Computed values

| crystal | space group | system | method | remark | result | expt. |
|---|---|---|---|---|---|---|
| Ag5In3 | Cmmm, orthorhombic | Cd on the In site (next to 8 Ag and 4 In), 1 out of 12 | BEEF-vdW | - | density of states N(E) averaged over approximately E_F ± 0.4 eV 0.309 states/eV per atom | - |
| WMoC | P-3m1 | - | r2SCAN+SOC | - | density of states N(E) averaged over approximately E_F ± 0.4 eV 0.476 states/eV per atom | - |
| Rh2CuAl | P4/mmm, tetragonal | - | r2SCAN+SOC | - | density of states N(E) averaged over approximately E_F ± 0.4 eV 0.808 states/eV per atom | - |
| SrNiAl2 | R3m, rhombohedral | - | HSEsol | - | density of states N(E) averaged over approximately E_F ± 0.4 eV 0.458 states/eV per atom | - |
| Ti2Mn2IrCoGe2 | P-4m2 | Au substituting for Co, 1 in 4 | r²SCAN | - | density of states N(E) averaged over approximately E_F ± 0.4 eV 0.255 states/eV per atom; spin polarization near the Fermi level 63.32 %; total spin magnetic moment of the cell 2.008 μ_B; highest spin moment of any atom 0.920 μ_B | - |
| Ta4IrC2 | Cmcm, orthorhombic | neutral Ta vacancy (4-fold site), 42 atoms per supercell | rev-vdW-DF2 | - | density of states N(E) averaged over approximately E_F ± 0.4 eV 0.492 states/eV per atom | - |
| FeRu3Ga2 | Amm2, orthorhombic | - | HSE06 | - | density of states N(E) averaged over approximately E_F ± 0.4 eV 0.353 states/eV per atom; spin polarization near the Fermi level -8.43 %; highest spin moment of any atom 3.485 μ_B | - |
| theta-MnN | I4/mmm | - | HSE06 | - | density of states N(E) averaged over approximately E_F ± 0.4 eV 0.211 states/eV per atom; highest spin moment of any atom 3.744 μ_B | MnN (θ, tetragonally distorted rocksalt, I4/mmm): ordered moment = 3.3 μB (for Mn, 298 K, neutron powder diffraction) |
| HfTi3Ge2Si6 | C2, monoclinic | neutral Ge vacancy (10-fold site), 36 atoms per supercell | HSE06 | - | density of states N(E) averaged over approximately E_F ± 0.4 eV 0.328 states/eV per atom | - |
| Ca7In3O2 | Cmmm, orthorhombic | neutral O vacancy, 24 atoms per supercell | TM | doubtful: the average over energy may be far from the value at the Fermi level itself, and can even change the other way | density of states N(E) averaged over approximately E_F ± 0.4 eV 0.423 states/eV per atom | - |
| ZrV2Ga4 | I4/mmm, tetragonal | Ta on the Zr site, 1 out of 4 | r2SCAN+SOC | - | density of states N(E) averaged over approximately E_F ± 0.4 eV 0.458 states/eV per atom | - |
| A15 Cr3Si | - | - | r²SCAN | - | density of states N(E) averaged over approximately E_F ± 0.4 eV 0.645 states/eV per atom | - |
| Mg3Ga13 | Amm2 | - | r²SCAN | - | density of states N(E) averaged over approximately E_F ± 0.4 eV 0.342 states/eV per atom | - |
| Pt3Ge2 | Cmcm, orthorhombic | - | HSE06 | - | density of states N(E) averaged over approximately E_F ± 0.4 eV 0.304 states/eV per atom | - |
| Nb3Mo13 | Amm2, orthorhombic | Mn on the Mo site (site 6 of 7), 1 out of 26 | HSE06 | - | density of states N(E) averaged over approximately E_F ± 0.4 eV 0.426 states/eV per atom | - |
| Ca2PtPd3Al4 | P-4m2, tetragonal | - | r²SCAN | - | density of states N(E) averaged over approximately E_F ± 0.4 eV 0.450 states/eV per atom | - |
| LaYRh2Ge4 | C2/m, monoclinic | Si on the Ge site (site 2 of 3), 1 out of 16 | GGA-PBEsol | - | density of states N(E) averaged over approximately E_F ± 0.4 eV 0.440 states/eV per atom | - |
| Y5Sb3 | P63/mcm, hexagonal | neutral Sb vacancy, 32 atoms per supercell | HSE06 | - | density of states N(E) averaged over approximately E_F ± 0.4 eV 0.694 states/eV per atom | - |
| MnTi3C2As2 | P3m1 | neutral Mn-on-As antisite (next to 6 Ti), 32-atom cell | r²SCAN | - | density of states N(E) averaged over approximately E_F ± 0.4 eV 0.436 states/eV per atom; spin polarization near the Fermi level -9.28 %; total spin magnetic moment of the cell 11.98 μ_B; highest spin moment of any atom 4.005 μ_B | - |
| Zr3InN | Cmcm, orthorhombic | neutral In vacancy, 30 atoms per supercell | r²SCAN | - | density of states N(E) averaged over approximately E_F ± 0.4 eV 0.585 states/eV per atom | - |
| NbMoS2Se2 | Pm | - | r²SCAN | - | density of states N(E) averaged over approximately E_F ± 0.4 eV 0.346 states/eV per atom | - |
| La2FeAlC | P4/mmm, tetragonal | - | LDA+SOC | - | density of states N(E) averaged over approximately E_F ± 0.4 eV 0.829 states/eV per atom; highest spin moment of any atom 0.224 μ_B; max. abs. orbital moment on a single atom 0.029 μ_B | - |
| PdSnTe4 | P21/c, monoclinic | - | GGA-PBEsol | - | density of states N(E) averaged over approximately E_F ± 0.4 eV 0.540 states/eV per atom | - |
| Zr12Mn2CuAu | Cmmm, orthorhombic | - | vdW-DF3-opt2 | - | density of states N(E) averaged over approximately E_F ± 0.4 eV 1.044 states/eV per atom; enthalpy of mixing ΔH_mix from the Cmmm end members Zr6MnAu and Zr6MnCu 4.160 meV atom⁻¹ | - |